Calculated properties

Q: What does DD-r²SCAN give for a vacancy of Ge next to a vacancy of Ge in diamond-cubic Ge (space group Fd-3m) (in its lowest form at each charge) (remark: the spin is unsure)?
A: The lowest principal value of the elastic dipole (positive if it expands the crystal) (charge -3, Fermi level at the valence band top) is -17.8 eV, the middle principal value of the elastic dipole (positive if it expands the crystal) (charge -3, Fermi level at the valence band top) is -10.7 eV and the highest principal value of the elastic dipole (positive if it expands the crystal) (charge -3, Fermi level at the valence band top) is -8.9 eV.

Task: estimate the rev-vdW-DF2 result for SiH₃N(CH₃)₂ adsorbed on a silicon-terminated NbSi₂(101̄2) slab precovered with 16.3 fluorine atoms per nm² (in-plane cell area 1.53 nm²) (remark: this method missed its lab check on clean surfaces; the surface itself rearranges; it may split as it lands; an adsorbed state may be short-lived; the layer has a lower arrangement that the search missed; may include a further rebuilding of the surface; it binds differently on the clean surface).
Answer: change in adsorption energy from the clean surface (positive if weaker) 1.18 eV

Q: What does r²SCAN on HSE06 geometries give for a Ca_{Ga}-Al_{Ga} pair in α-gallium(III) nitride (charge +1, spin 1, about C1 symmetry, nucleus: N with 3 Ga at 1.96 to 1.98 Å and 1 Ca at 2.27 Å, with the most spin) (remark: in a test radical the isotropic part was over 25% off the all-electron value)?
A: The isotropic ¹⁴N hyperfine coupling a is 19.2 MHz and the axial ¹⁴N hyperfine coupling b (A∥ = a + 2b) is 14.0 MHz.

Q: What does transition-state theory on HSE06-D3(BJ)//r²SCAN+rVV10 give for the reaction O-AlMe2* + MeNH2 → O-AlMe(NHMe)* + CH4 (co-reactant's ligand exchange; following O-H* + AlMe3 → O-AlMe2* + CH4; the grafted Al is bonded to one O and one OH of the surface) on α-cristobalite SiO₂(101) with a single-silanol density of 4.9 nm⁻² (in-plane supercell area of 1.63 nm²) (remark: r2SCAN+rVV10 missed its lab check on barriers)?
A: The log10 of the rate constant of crossing the barrier in s⁻¹ (from the adsorbed state, 100 °C) is -0.3, the log10 of the rate constant of crossing the barrier in s⁻¹ (from the adsorbed state, 200 °C) is 2.3, the log10 of the rate constant of crossing the barrier in s⁻¹ (from the adsorbed state, 300 °C) is 4.0 and the log10 of the rate constant of crossing the barrier in s⁻¹ (from the adsorbed state, 400 °C) is 5.1.

Q: What does ωB97X-D3(BJ) give for the silyl-transfer reaction YCl₃ + SiHCl₃ → Y(SiCl₃)Cl₂ + HCl in the gas phase?
A: The H-Cl distance (new bond in the second product) is 1.28 Å and the H-Cl Mayer bond order (new bond in the second product) is 0.99.

Task: estimate the r²SCAN result for a substitutional P at the Si dangling-bond site (three N neighbours) near the interface between Si₃N₄ and the polar faces of GaN (depth 5.1 Å in a-Si₃N₄ from interface 2 with the N face (0001̄) of GaN) (remark: one site in one model; one charge is only metastable; the glass itself may hold the carrier; the same calculation in HSE06 missed its lab check).
Answer: transition level above valence band of GaN (+1/0) 0.46 eV and transition level above valence band of GaN (-1/-2) 2.96 eV

Task: estimate the HSE06 result for the Y_Mo-V_Se defect pair in a free-standing 2H-MoSe₂ monolayer (remark: not checked against measurements).
Answer: formation energy when neutral (from hcp Y, bcc Mo and solid Se) 2.46 eV

Q: What does DD-RSH-CAM give for the Re_{Al} defect in ScAl₇N₈ (space group #8) (ordered compound, not a random alloy, Wyckoff site 2a, 4 × N at d_avg = 1.91 Å) (remark: spin-orbit coupling matters here, and is left out; less sure for a partly filled d or f shell; a charge may not be stable)?
A: The transition level above valence band (-2/-3) is 5.91 eV and the transition level below conduction band (-2/-3) is 0.09 eV.

Task: estimate the r²SCAN on r²SCAN+rVV10 geometries result for a C atom (bonded to H, 2 C and Ru; one of 8 alike) of intact adsorbed RuCp2 on clean monoclinic HfO₂(001) slab (adsorbate coverage of 0.95 per nm²) (remark: the surface is metastable, as it has a lower form; a bond of the surface opens).
Answer: Bader charge of C (ground state) -0.13 e, Bader charge of C (with the core hole, counting its charge) -1.19 e, adsorbate's gain of Bader electrons with the core hole (which overstates the charge transfer) 0.11 and range of the initial-state C 1s shifts over the like atoms (highest less lowest) 0.13 eV

Q: What does LAK on r²SCAN geometries give for an O atom (bonded to 3 Ga; 3.61 Å from the defect) at interstitial H (charge -1; as a hydroxyl; nearest metals Ga at 2.4 Å, Ga at 2.5 Å, Ga at 2.7 Å, Ga at 3.3 Å and Ga at 3.3 Å) in amorphous Ga₂O₃ (remark: such values missed their lab check; a learned potential made the glass; metals trap two of the electrons; includes a lasting rearrangement of the glass)?
A: The quadrupole coupling C_Q of ¹⁷O is 5.06 MHz.

Task: estimate the PBEsol result for Cr_Ta at the 1/2⟨111⟩ edge dislocation in tantalum metal (space group #229) (Burgers vector b = 1/2⟨111⟩, ξ = ⟨112⟩, glide on (110), linear defect density of 1 per 8.0 Å).
Answer: distance from Cr to its nearest atom (at the core) 2.42 Å, Löwdin charge of Cr (at the core) 0.33 e, distance of its best site from the core's centre 1.2 Å and excess Voronoi volume of its best site in the clean core -3.2 %

Q: What does binary-encounter-Bethe (BEB) theory on Hartree-Fock orbitals with an ωB97M-V threshold give for gaseous GaH(OH2) (name: aquahydridogallium) (remark: this method missed its lab check)?
A: The peak total electron-impact ionization cross section is 6.57 Å².

Task: estimate the r²SCAN result for an O atom (bonded to 3 In and 1 Ga; 3.07 Å from the defect) at an O vacancy holding two H (charge 0; as two H on metals; the missing O was bonded to 3 Ga; nearest metals Ga at 2.0 Å, Ga at 2.1 Å, Ga at 2.5 Å, Ga at 3.4 Å and In at 3.5 Å) in amorphous In-Ga oxide (In:Ga = 1:5) (remark: not checked against measurements; a learned potential made the glass; with the core hole its sign may differ).
Answer: initial-state O 1s binding-energy shift (relative to its element's mean in the defect-free film) 0.73 eV and initial-state O 1s binding-energy shift (relative to the same atom without the defect) -0.21 eV

Task: estimate the PBEsol + harmonic transition-state theory on rescaled r²SCAN geometries and vibrations result for diffusion of interstitial I in aluminium (space group #225) (resting configuration: I substitutes for Al and expels it, in I2 gas at 1 bar, ideal dilute solution without compound formation) (remark: not checked against measurements; the small cell strains the interstitial, raising its energy; the small cell strains the saddle, raising its energy; one saddle of the network is mostly a move of host atoms, with an assumed prefactor; a lower path may have been missed; reaching this path from the most stable site may cost more).
Answer: log10 of the permeability in atoms/(m s) (100 °C) -65.3, log10 of the permeability in atoms/(m s) (400 °C) -28.5 and log10 of the permeability in atoms/(m s) (800 °C) -11.4

Q: What does PBEsol on HSE06 geometries give for a Sc_{Zr}-Ga_{Zr} pair in monoclinic zirconium oxide (charge -1, spin 1/2, about C1 symmetry, nucleus: O with 1 Ga at 2.11 Å, 1 Zr at 2.28 Å and 1 Sc at 2.29 Å, with the most spin) (remark: this charge is never the stable one)?
A: The isotropic ¹⁷O hyperfine coupling a is -24.8 MHz, the axial ¹⁷O hyperfine coupling b (A∥ = a + 2b) is -95.9 MHz, the quadrupole coupling eQVzz/h of ¹⁷O is -9.74 MHz and the net spin on the atom (in its Voronoi cell) is 0.671 electrons.

Task: estimate the r²SCAN result for an O atom (bonded to 1 In, 1 Ga and 1 Zn; 2.88 Å from the defect) at interstitial H (charge -1; as H on metal; nearest metals In at 1.8 Å, In at 2.2 Å, Zn at 2.8 Å, In at 3.2 Å and Ga at 3.4 Å) in amorphous In-Ga-Zn oxide (In:Ga:Zn = 3:2:1) (remark: not checked against measurements; a learned potential made the glass; usually not the lowest form at this charge; without the cell's charged background, about 0.2 eV higher per unit of positive charge; with the core hole its sign may differ).
Answer: initial-state O 1s binding-energy shift (relative to its element's mean in the defect-free film) -0.23 eV and initial-state O 1s binding-energy shift (relative to the same atom without the defect) -0.16 eV